First-principles data

compound; space group; method; result
LiSrF3; Pm-3m; r2SCAN+rVV10; net magnetic moment μ 0.00 μB/atom
ReAl; P4/nmm; r2SCAN, from the optical spectrum; Drude plasma frequency 2.09 eV